When cadmium telluride (CdTe) [F-43m, #216] (in tension along [111], other stresses relaxed) is calculated with DFT (PBEsol), the true stress at 20% elongation is 6.02 GPa.